Calculations on As1 P1 Sr3 (P2_1/c, #14) (at T = 300 K) with r2SCAN+rVV10 yield a frequency below which heat is carried (50%) of 33 cm-1 and a frequency below which heat is carried (90%) of 120 cm-1.
With r²SCAN, we obtain for B4 Dy1 Mo1 (Pbam, #55) (at T = 300 K) a frequency below which heat is carried (50%) of 76 cm-1 and a frequency below which heat is carried (90%) of 135 cm-1.
With r²SCAN, we obtain for mayenite electride (Ca6Al7O16) (at T = 600 K) a frequency below which heat is carried (50%) of 61 cm-1 and a frequency below which heat is carried (90%) of 110 cm-1.
With r²SCAN, we obtain for Ba1 O7 Si2 Zn2 (Cmcm, #63) (at T = 300 K) a frequency below which heat is carried (50%) of 49 cm-1 and a frequency below which heat is carried (90%) of 141 cm-1.
Calculations on RbVF3 (Pm-3m) (at 300 K) with r2SCAN+U yield a frequency below which heat is carried (50%) of 127 cm-1 and a frequency below which heat is carried (90%) of 291 cm-1.
Calculations on Mg1 Se4 Sn2 (C2/m, #12) (at T = 300 K) with r2SCAN+rVV10 yield a frequency below which heat is carried (50%) of 31 cm-1 and a frequency below which heat is carried (90%) of 103 cm-1.
With r²SCAN, we obtain for Ca2VN3 (C2/c) (at 300 K) a frequency below which heat is carried (50%) of 77 cm-1 and a frequency below which heat is carried (90%) of 281 cm-1.
Calculations on Sr2RhO4 (distrontium rhodate) (I4_1/acd, #142) (at T = 300 K) with r²SCAN yield a frequency below which heat is carried (50%) of 51 cm-1 and a frequency below which heat is carried (90%) of 200 cm-1.
Calculations on ordered CaSe0.5S0.5 (P4/mmm, #123) (at T = 300 K) with r²SCAN yield a frequency below which heat is carried (50%) of 81 cm-1 and a frequency below which heat is carried (90%) of 167 cm-1.
With r2SCAN+rVV10, we obtain for 2H-molybdenum ditelluride (at T = 600 K) a frequency below which heat is carried (50%) of 55 cm-1 and a frequency below which heat is carried (90%) of 92 cm-1.
Calculations on Ba2 O1 Sb2 Zn2 (P6_3/mmc, #194) (at T = 600 K) with r2SCAN+rVV10 yield a frequency below which heat is carried (50%) of 50 cm-1 and a frequency below which heat is carried (90%) of 109 cm-1.
Calculations on double perovskite NaBa2IO6 (at T = 600 K) with r²SCAN yield a frequency below which heat is carried (50%) of 62 cm-1 and a frequency below which heat is carried (90%) of 167 cm-1.
Calculations on Ca1 Ni1 O7 P2 (P-1, #2) (at T = 300 K) with r2SCAN+U yield a frequency below which heat is carried (50%) of 66 cm-1 and a frequency below which heat is carried (90%) of 213 cm-1.
Calculations on Al1 Ca2 Cu1 O5 (Ima2, #46) (at T = 600 K) with r²SCAN yield a frequency below which heat is carried (50%) of 79 cm-1 and a frequency below which heat is carried (90%) of 424 cm-1.
Calculations on GaSbO4 (gallium antimonate) (Cmmm, #65) (at T = 600 K) with r²SCAN yield a frequency below which heat is carried (50%) of 113 cm-1 and a frequency below which heat is carried (90%) of 293 cm-1.
Calculations on Co1 F4 Fe1 (P2_1/c, #14) (at T = 300 K) with r2SCAN+U yield a frequency below which heat is carried (50%) of 82 cm-1 and a frequency below which heat is carried (90%) of 200 cm-1.
With r2SCAN+rVV10, we obtain for Au1 Ga1 Se2 (Cc, #9) (at T = 300 K) a frequency below which heat is carried (50%) of 20 cm-1 and a frequency below which heat is carried (90%) of 104 cm-1.
With r²SCAN, we obtain for As1 Ge1 P1 Zn1 (Cc, #9) (at T = 300 K) a frequency below which heat is carried (50%) of 51 cm-1 and a frequency below which heat is carried (90%) of 106 cm-1.
With r²SCAN, we obtain for Sr2ScGaS5 (Cmc21) (at 300 K) a frequency below which heat is carried (50%) of 47 cm-1 and a frequency below which heat is carried (90%) of 147 cm-1.
Calculations on Ba4ZrSe6 (R-3c) (at 300 K) with r2SCAN+rVV10 yield a frequency below which heat is carried (50%) of 36 cm-1 and a frequency below which heat is carried (90%) of 111 cm-1.
Calculations on Be3 Se4 Zn1 (P-43m, #215) (at T = 600 K) with r²SCAN yield a frequency below which heat is carried (50%) of 61 cm-1 and a frequency below which heat is carried (90%) of 158 cm-1.
Calculations on CrV(PO4)2F2 (P-1) (at 300 K) with r2SCAN+U yield a frequency below which heat is carried (50%) of 85 cm-1 and a frequency below which heat is carried (90%) of 285 cm-1.
Calculations on Ga3 Ge2 Nb1 O14 Sr3 (P321, #150) (at T = 300 K) with r²SCAN yield a frequency below which heat is carried (50%) of 52 cm-1 and a frequency below which heat is carried (90%) of 230 cm-1.
With r2SCAN+rVV10, we obtain for YbBr2 (ytterbium(II) bromide) (Pbca, #61) (at T = 300 K) a frequency below which heat is carried (50%) of 28 cm-1 and a frequency below which heat is carried (90%) of 87 cm-1.